The reaction O-H* + HfCl4 → O-HfCl3* + HCl on amorphous SiO2 with 4.1 OH/nm² (lateral cell area 1.45 nm², under 10 Pa of gas) was studied in transition-state theory on ωB97M-V//r2SCAN+rVV10 (remark: not checked against measurements; one patch of a glass that a learned potential made; the slab has a lower form), where its EA (Arrhenius) for volatile product desorption at 250 °C equals 0.41 eV and its log10(k_des/s⁻¹) of the gaseous product at 250 °C equals 11.7.